When HF with trifluoroacetic acid, 240 °C, 1500 Pa is calculated with B3LYP-D3(BJ) saddle energies with OrbMol vibrations in Eyring rates (remark: the pressure is the additive's, beside 1,000 Pa of HF), the helper-mediated fraction of the overall rate on nitride is 0.90, the log10 of the nitride etching rate in nm min⁻¹ is -1.99 and the decimal logarithm of the selectivity in favour of nitride is 3.92.